First-principles data

crystal; space group; system; theory; remark; result; experimental value
Cs2 F6 Mo1 Na1; Fm3̄m, no. 225; (111) biaxial strain, ε_∥ = +2.4%, ε_⊥ = 0; PET-OMat-S (machine-learned potential); -; lowest optical phonon at the zone centre (negative if imaginary) 59.19 cm⁻¹; -
Bi1 O6 Pb1 Sb1; P312, no. 149; -; PBEsol0; -; calculated band gap 2.50 eV; -
Ag1 Os1 S3; R3c, no. 161; (0001) in-plane biaxial strain of -1%; DFT (PBE); -; "density of states within about 0.2 eV of the Fermi level 0.677 states/eV per atom; energy relative to the unstrained cell 1.297 meV/atom; mean in-plane stress, positive in tension -1.215 GPa"; -
kesterite Cu₂ZnSnSe₄; I4̄, no. 82; +1.12% shear deformation between [110] and [001]; DFT (PBE); -; "energy relative to the unstrained cell 0.303 meV/atom; shear stress 0.366 GPa"; -
Co1 F7 Li4; F4̄3m, no. 216; (001) in-plane biaxial strain of +1.5%; DFT (PBE); doubtful; largest spin moment on one atom 3.133 μB; -
ordered Si₃.₅Ge₀.₅C₃; Cm, no. 8; -; GFN1-xTB (tight binding); -; lowest optical phonon at the zone centre (negative if imaginary) -564.2 cm⁻¹; -
O1 Zn1; -; (112̄0) in-plane biaxial strain of -1.5%; rigid-ion Morse (force field); -; "energy relative to the unstrained cell 2.343 meV/atom; mean in-plane stress, positive in tension -2.046 GPa"; -
Ga2Al2SbPAs2; Aem2; -4.5% biaxial strain in the (010) plane; r2SCAN meta-GGA; -; electron effective mass 0.18 electron masses; -
C2 Hf5 N4 Nb1; P3̄m1, no. 164; -; MACE-MPA-0 (machine-learned potential); -; volume 11.7 Å³ per atom; -
Au1 F6 O2; P1̄, no. 2; -2% strain applied along the [100] axis; r²SCAN+D3(BJ); -; "energy relative to the unstrained cell 0.906 meV/atom; uniaxial stress, positive in tension -0.661 GPa"; -
O6 Sc3 Y1; R3, no. 146; +1.6% strain applied along the [0001] axis; DFT (PBE); -; electron effective mass 1.59 electron masses; -
Cd3ZnS2Se2; Cmm2; -; DFT (PBE); -; hole mass (harmonic mean over directions) 0.253 m_e; -
ordered Ge₀.₅Si₀.₅C; P6₃mc, no. 186; -; DFT (PBE); -; calculated band gap 2.32 eV; -
ordered Mg₀.₅Zn₀.₅O; P3m1, no. 156; -; PBEsol+D3; -; volume 9.4 Å³ per atom; -
TaNb3Bi4; Pmm2; -; DFT (PBE); -; volume 23.3 Å³ per atom; -
ordered Mg₀.₇₅Zn₀.₂₅O; Imma, no. 74; -; rigid-ion Morse (force field); -; energy relative to the P4/mmm order -0.316 meV/atom; -
Hf1 O2 Pb1 S1; P4/mmm, no. 123; at 9 gigapascals; DFT-LDA; -; calculated band gap 1.25 eV; -
Nb2 O5; P2₁/m, no. 11; -1.2% strain applied along the [100] axis; PBE+D3(BJ); -; "hole mass (harmonic mean over directions) 4.088 m_e; energy relative to the unstrained cell 1.003 meV/atom; uniaxial stress, positive in tension -1.867 GPa"; -
Hf1 O9 Pb3 Sn2; P4/mmm, no. 123; at 5 gigapascals; DFT (PBE); -; change in volume -3.004 %; -
Nb1 O6 Ru1 Sr2; P4/mbm, no. 127; -; r2SCAN meta-GGA; doubtful: it includes the strain energy of another functional's geometry; formation energy -2.63 eV per atom; -
ordered In₀.₅Al₀.₅N; P3m1, no. 156; -; B3LYP; -; calculated smallest direct gap 2.416 eV; In0.5Al0.5N (alloy, wurtzite, P63mc): optical gap 2.56 eV (film, sputtered on sapphire, degenerate n-type 10^20-10^21 cm-3, Burstein-Moss shifted)
NaCl-type HfC; -; -; DFT (PBE); -; density of states at the Fermi level 0.140 states/eV per atom; -
Mo4 S6 Se1 Te1; Pm, no. 6; -; PBE+D3(BJ); -; "shortest distance from Se to its first shell of neighbours 2.521 Å; longest distance from Se to its first shell of neighbours 2.523 Å"; -
Cu4 Ga4 Ir1 Ni1; P4mm, no. 99; -1.5% strain applied along the [001] axis; DFT (PBE); -; density of states within about 0.2 eV of the Fermi level 0.442 states/eV per atom; -
S1 Zn1; P3m1, no. 156; (0001) biaxial strain, ε_∥ = +2.4%, ε_⊥ = 0; PET-OMat-S (machine-learned potential); -; "energy relative to the unstrained cell 11.68 meV/atom; mean in-plane stress, positive in tension 3.653 GPa"; -
K6 Nb1 O16 Ta1; C2, no. 5; (001) in-plane biaxial strain of -1%; DFT (PBE); -; "lattice constant a 10.52 Å; lattice constant b 6.831 Å; lattice constant c 10.72 Å; density 3.336 g/cm³; mean distance to the nearest neighbour 1.856 Å; shortest distance from Ta to its first shell of neighbours 2.021 Å"; -
Cu4 Rb1 Te3; P4/mmm, no. 123; (001) in-plane biaxial strain of +3%; r2SCAN meta-GGA; -; "lattice constant a 4.317 Å; lattice constant c 10.47 Å; density 6.149 g/cm³; mean distance to the nearest neighbour 2.752 Å; shortest distance from Cu to its first shell of neighbours 2.595 Å; longest distance from Cu to its first shell of neighbours 3.053 Å"; -
NbTi3O8; C2/m; +2.4% biaxial strain in the (001) plane; GFN1-xTB (tight binding); -; volume 9.7 Å³ per atom; -
tetragonal Mo₅Si₃; I4/mcm, no. 140; (110) in-plane biaxial strain of +1.5%; PET-OMat-S (machine-learned potential); -; "energy relative to the unstrained cell 8.602 meV/atom; mean in-plane stress, positive in tension 6.247 GPa"; -
S4 Sn1 W1; P6̄m2, no. 187; -; SevenNet-l3i5+D3(BJ) (machine-learned potential); -; bulk modulus 58 GPa; -
Cd1 O2 Sn1; P2₁/m, no. 11; at 9 gigapascals; HSE06@PBE; -; calculated smallest direct gap 1.297 eV; -
Hf1 Si4 Ta1 Zr2; Pmmm, no. 47; at 1.5 gigapascals; PET-MAD-S 1.6 (machine-learned potential); -; volume 17.2 Å³ per atom; -